Calculated properties

Within LDA, Li2TaNbO6 in R3 (remark: doubtful: it includes the strain energy of another functional's geometry) is found to have a formation energy of -2.97 eV/atom.